HSE06 on r2SCAN geometries gives an O atom (bonded to 1 In, 1 Ga and 1 Zn at 1.89 to 2.10 Å) (the higher in coupling of 2 such) in In-Ga-Zn oxide (amorphous, 3:1:2 metal atomic ratio) (quenched sample no. 5, free of defects) (remark: such values missed their lab check; a learned potential made the glass) a quadrupole coupling C_Q of ¹⁷O of 4.98 MHz.
ωB97M-V/SMD//B3LYP-D4 with no outer waters predicts that the [WO2(C3H2O4)(OH)(H2O)]⁻ anion in water (distorted octahedral, singlet, ligand bound by 2 carboxyl O; ligand, in any protonation state: malonate) has a HOMO energy of -10.164 eV, a LUMO energy (may be a diffuse state) of 0.663 eV, a continuum solvation energy of -288.2 kJ/mol and a dipole moment (about the center of mass) of 6.87 D.